β-Si3N4 (P63/m), B on Si's site next to C on Si's site, charge 0, spin 1/2, about C1 symmetry, nucleus: Si with 4 N at 1.72 to 1.73 Å, 1.72 Å from the atom with the most spin, the higher in isotropic coupling's size of 2 such by PBEsol on HSE06 geometries -> net spin on the atom (in its Voronoi cell) 0.009 electrons
amorphous InGaZnO4, Zn atom (bonded to 4 O; 3.37 Å from the defect) at interstitial H (charge -1; as a hydroxyl; nearest metals In at 2.6 Å, Zn at 2.6 Å, Ga at 2.7 Å, In at 2.7 Å and In at 2.7 Å) by LAK on r2SCAN geometries (remark: such values missed their lab check; a learned potential made the glass; metals trap two of the electrons, and in HSE06 such forms are almost never as stable as charge +1) -> quadrupole coupling C_Q of ⁶⁷Zn -13.5 MHz
Cl substituting for Al at the Al₃Sc(111)/Ta-terminated WC-type TaN(0001) coincidence interface, site of lowest segregation energy, one solute atom per 0.87 nm², near-coincidence match of 1:4 surface cells, in-plane rotation 0°, misfit accommodated by straining TaN -1.6% and -1.6% by r2SCAN (remark: an idealized interface, with no sites tried inside the TaN) -> shortest Cl-Sc distance from the solute 2.59 Å, shortest Cl-Al distance from the solute 2.87 Å, Bader charge of the Cl solute -0.97 e, Voronoi volume of the Cl solute 18.3 Å³
SiO₂/4H-SiC (polar faces), Si atom (bonded to 1 H at 1.70 Å and 3 C at 1.80 to 1.83 Å; bonded to the added H; 6.1 Å into the 4H-SiC from the interface at the Si face (0001) of 4H-SiC) at interstitial H (charge +1; 4.5 Å into the 4H-SiC from the interface at the Si face (0001) of 4H-SiC) in a stack by HSE06 ΔSCF (remark: atoms' shifts narrowly missed their lab check; one small model of the interface; the frozen core made Si's shifts 12% too large in test molecules) -> core-level Si 2p binding-energy shift (relative to the mean line inside the 4H-SiC without the defect) 1.30 eV
adsorbed CH₃OH on Si-terminated NiSi₂(111) by optB88-vdW//rev-vdW-DF2 (remark: the same calculation in rev-vdW-DF2 missed its lab check on binding energies) -> harmonic free energy of adsorption at 10 Pa (200 °C) 0.69 eV, harmonic free energy of adsorption at 10 Pa (300 °C) 0.92 eV, harmonic free energy of adsorption at 10 Pa (400 °C) 1.15 eV
dissociation step [V(OH)₂(H₂O)₄]⁺ = [V(OH)₃(H₂O)₃] + H⁺ (aqueous) by r2SCAN-D4/SMD//B3LYP-D4 with no outer waters and a literature proton hydration energy (remark: the same calculation in ωB97M-V/SMD missed its lab check; the method's mean absolute error on like measurements is 4.0 log units) -> pKa at 25 °C 8.1
clean (110) surface of tungsten, inhibitor layer of butyltrihydroxysilane (bound by Si(nBu)(OH)3 → SiC4H11O3* + ½ H2), 1.48 nm² slab cell, inhibitor loading 0.7 molecules/nm² by r2SCAN+rVV10 -> fraction of the surface covered by the molecules' van der Waals spheres 0.28, diameter of the widest opening 7.9 Å, mean height of the molecules' top atoms above the surface 5.2 Å
Rh(111) with Cu in a quarter of its top layer by PBEsol (remark: the added element's arrangement is assumed) -> d-band centre of top-layer Cu relative to the Fermi level -2.19 eV, d-band centre of top-layer Rh relative to the Fermi level -1.72 eV
surface-chlorinated α-Al₂O₃(0001) with terminal Cl and bridging OH coverages of 5.1 and 5.1 nm⁻², respectively, etch step *AlCl + *OH + HF(g) + HF(g) → *AlCl-F + HF(g) + H2O(g) (HF turning OH into H2O, with a second HF as the proton's relay), periodic slab with a lateral area of 1.37 nm² by HSE06-D3(BJ)//r2SCAN+rVV10 -> theoretical gap of the thin slab with its surface states (before the step) 6.88 eV, highest occupied level of the slab (before the step, relative to vacuum) -9.46 eV, lowest unoccupied level of the slab (before the step, relative to vacuum) -2.58 eV, theoretical gap of the thin slab with its surface states (at the transition state) 6.37 eV, theoretical gap of the thin slab with its surface states (after the step, with any gaseous product gone) 6.85 eV, highest occupied level of the slab (after the step, with any gaseous product gone, relative to vacuum) -9.48 eV
alpha-cristobalite SiO₂ (101) surface, single silanol coverage 4.9 /nm², reaction O-HfCl3* + glycol → O-HfCl2(OCH2CH2OH)* + HCl (co-reactant's ligand exchange; following O-H* + HfCl4 → O-HfCl3* + HCl; the grafted Hf is bonded to one O and one OH of the surface), 1.63 nm² slab cell by ωB97M-V//r2SCAN+rVV10 (remark: r2SCAN+rVV10 missed its lab check on barriers; a lower path may exist) -> activation barrier (from the adsorbed state) 0.98 eV, transition-state energy (relative to the separated reactants) -0.59 eV, reverse barrier (from the adsorbed products) 0.12 eV, overall barrier (largest rise from any state to a later one, desorption included) 1.24 eV
reaction Ru(Me-amd)2* + H* → Ru(Me-amd)* + HMe-amd* on Ru(10-11), HMe-amd: N,N'-dimethylacetamidine, Me-amd: N,N'-dimethylacetamidinate by harmonic transition-state theory on optB88-vdW//rev-vdW-DF2 (remark: the same calculation in rev-vdW-DF2 missed its lab check on barriers; the saddle is only one stage's, and another may be higher; DFT didn't follow the whole path) -> log10 of the forward rate constant in s⁻¹ (200 °C, per site at unit coverages) -10.5, log10 of the forward rate constant in s⁻¹ (300 °C, per site at unit coverages) -6.1, log10 of the forward rate constant in s⁻¹ (400 °C, per site at unit coverages) -3.0, log10 of the backward rate constant in s⁻¹ (300 °C, per site at unit coverages) -1.9
carbon-bridged OSG (SiCOH) with bridging CH₂:O = 1:3 (model Si₃₂C₁₆O₄₈H₃₂), one HCl molecule, most stable site in a single supercell, center 2.56 Å from the nearest unperturbed host atom, shortest guest–host distance d(H–O) = 1.74 Å by PBE0-D3(BJ) on r2SCAN+rVV10 geometries (remark: not checked against measurements; the glass is a bond-switching model) -> solution energy (from the free gas, negative if bound) -0.47 eV
the reaction NH2* + O* → NH* + OH* on Si-terminated CoSi2(111) by harmonic transition-state theory on rev-vdW-DF2 (remark: this method missed its lab check on barriers) -> log10 of the backward rate constant in s⁻¹ (300 °C, per site at unit coverages) 13.1
monoclinic HfO2 (P21/c), Ta on Hf's site, charge -1, spin 1, about C1 symmetry, nucleus: O with 2 Hf at 2.00 to 2.07 Å and 1 Ta at 2.11 Å, 2.11 Å from the atom with the most spin by HSE06 -> isotropic ¹⁷O hyperfine coupling a 3.57 MHz, axial ¹⁷O hyperfine coupling b (A∥ = a + 2b) -1.74 MHz, quadrupole coupling eQVzz/h of ¹⁷O -1.60 MHz, field-gradient asymmetry η 0.59, net spin on the atom (in its Voronoi cell) 0.085 electrons, net s spin on the atom (in its PAW sphere) -0.001 electrons
dangling bond on a Si atom with two Si-Ge bonds and one Si-Si bond near the interface of a HfO₂/SiO₂ gate stack on Si₀.₇₅Ge₀.₂₅(001) pseudomorphically strained to Si, 0.6 Å into the Si0.75Ge0.25 from interface 4, the lower (001) face of Si0.75Ge0.25 against SiO2, total charge +1, reaction: Si-H + H on an anion → bare Si + H2 by HISS + transition-state theory with a kT/h prefactor (remark: one path at one site in one model; an end point may not be fully relaxed; the path dips below its end; the same calculation in HSE06 missed its lab check) -> log10 of the zero-point-corrected reverse rate per second (at 125 °C) 6.3, log10 of the zero-point-corrected reverse rate per second (at 400 °C) 9.3
one Ta atom on a substrate-free 1T-PtSe₂ single layer with an isolated Se vacancy in the upper atomic plane of Se, adsorbed from above, 47-atom sheet supercell by HSE06+rVV10 on r2SCAN+rVV10 geometries -> highest filled level relative to the vacuum (on the atom's side) -5.79 eV, lowest empty level relative to the vacuum (on the atom's side) -4.12 eV